compound  space group  system  theory  remark  result
slab of Ge(111) whose top-layer atoms are each capped with one H  -  etch step (*Ge)SiBr3 + HBr(g) → *GeH + SiBr4(g) (HBr breaking the last Si-Ge back bond), periodic slab with a lateral area of 1.25 nm²  HSE06-D3(BJ)//r2SCAN+rVV10  not checked against measurements  E$_{ads}$ = E(surface + reactant) − E(surface) − E(reactant) -0.30 eV; E$_{rxn}$ (non-interacting products minus non-interacting reactants) 0.14 eV
gas-phase EI fragmentation pathway TeH(NiPr$_2$) + e⁻ → Te(NiPr$_2$) + H⁺ + 2e⁻  -  -  PBE0-D3(BJ)//ωB97X-D3(BJ)  not checked against measurements  thermochemical threshold at 0 K 15.99 eV
MgO  Fm-3m  Na on Mg's site next to a vacancy of Mg, charge -1, spin 1, about C2v symmetry, nucleus: O with 5 Mg at 2.02 to 2.07 Å, 3.08 Å from the atom with the most spin, mean of 2 alike  r2SCAN on HSE06 geometries  in a test radical the isotropic part was over 25% off the all-electron value  isotropic hyperfine parameter a for ¹⁷O -6.93 MHz; axial component of the ¹⁷O hyperfine tensor, (A∥ − A$_{iso}$)/2 -7.30 MHz
amorphous-phase Ga$_2$O$_3$  -  O atom (bonded to 3 Ga; 3.00 Å from the defect) at interstitial H (charge -1; as H on metal; nearest metals Ga at 1.7 Å, Ga at 1.9 Å, Ga at 2.8 Å, Ga at 3.2 Å and Ga at 3.3 Å)  r2SCAN  not checked against measurements; a learned potential made the glass; usually not the lowest form at this charge; without the cell's charged background, about 0.2 eV higher per unit of positive charge; with the core hole its sign may differ  O 1s binding energy shift without final-state effects, relative to the O average in the defect-free film -0.32 eV; initial-state oxygen 1s core-electron binding energy minus that of the same atom without the defect -0.10 eV